Crystal & Space group & System & Theory & Remark & Result \\
\hline
Pd₆InSb & #187 & Pb_In, 1/6 substitution & PET-OMAD-S (machine-learned potential) & - & ΔE_sub 0.91 eV \\
InAl5P2Sb4 & P1 & neutral P-on-Al antisite (site 5 of 5), 36-atom cell & hybrid DFT (HSE06) & - & theoretical maximum bandgap in the neighbourhood of the Fermi energy 1.096 eV; theoretical gap between the highest occupied and lowest unoccupied levels 1.096 eV \\
NaHSe & #40 & As_Se, 1/16 substitution & DFT (LDA) & - & theoretical gap between the highest occupied and lowest unoccupied levels 0.171 eV \\
Ga3Al5P5As3 & Cm & - & HISS & - & theoretical maximum bandgap in the neighbourhood of the Fermi energy 2.357 eV; theoretical gap between the highest occupied and lowest unoccupied levels 2.357 eV \\
VCo4Ni & C2/m & - & DFT (r2SCAN) & doubtful & N(E) within ~0.4 eV of E_F 0.935 states/eV per atom; spin polarization P close to the Fermi level -52.02 %; largest local magnetic moment (spin contribution) 1.832 Bohr magnetons; formation energy referenced to the C2/m phases of VNi₅ and VCo₅ 9.407 meV per atom \\
TaSn₂ (0001) surface & #181 & slab thickness = 14.8 Å & DFT (r2SCAN) & - & surface energy γ 1.28 J m-2 \\
V₂Sn (101) surface & #139 & slab thickness = 9.1 Å & DFT (r2SCAN) & doubtful & net spin moment 0.42 μB per atom \\
TaMo3S7Te & P3m1 & Sb substituting for S (site 1 of 7), 1 in 28 & HSE12s & - & N(E) within ~0.4 eV of E_F 0.142 states/eV per atom \\
Pr₂O₂Te (100) surface & #139 & slab thickness = 5.9 Å & PBEsol+SOC & - & net spin moment 0.79 μB per atom \\
WC-type HfS (11-20) surface & #187 & slab thickness = 8.4 Å & DFT (r2SCAN) & - & N(E) within ~0.2 eV of E_F 0.563 states/eV per atom \\
In4Ga2Sb5P & C2 & - & PET-OMat-S (machine-learned potential) & - & shear modulus (VRH average) 10.28 GPa; Young's modulus E in the Hill approximation 28.38 GPa; Γ-point frequency of the computational cell's topmost phonon branch 190.5 1/cm; ν (Hill average) 0.381; polycrystalline longitudinal sound velocity 2.854 km s⁻¹; polycrystalline transverse sound velocity 1.253 km s⁻¹ \\
Ti₂TaGe₆ & #21 & - & hybrid DFT (HSE06) & - & mean atomic volume 15.7 A^3/atom \\
ScPdAg (010) surface & #63 & slab thickness = 13.7 Å & MS-B86bl & - & work function Φ 3.97 eV \\
SrPdP (11-20) surface & #187 & slab thickness = 6.1 Å & DFT (r2SCAN) & - & surface energy γ 1.14 J m-2 \\
Zr₆BiSb & #200 & As_Bi, 1/4 substitution & PET-OMat-S (machine-learned potential) & - & ΔE_sub -0.94 eV \\
Cs₂Au₂SnS₄ & #70 & Hᵢ×, 36-atom simulation cell, with respect to the elemental phases & r2SCAN+D3(BJ)-ATM & - & formation energy E_f 1.08 eV \\